RbZnAuTe2 (Cmme), +1.2% biaxial strain in the (010) plane by HSE06 => calculated min. direct gap 2.544 eV, energy relative to the unstrained structure 0.768 meV per atom, half-trace of the in-plane stress tensor (compression negative) 0.327 GPa
cubic Ca₃GeO₅ (P4̄3m, #215), ε_biax = -1.5% in the (001) plane, all other strains zero by rigid-ion Morse (force field) => energy relative to the unstrained structure 4.252 meV per atom, half-trace of the in-plane stress tensor (compression negative) -3.193 GPa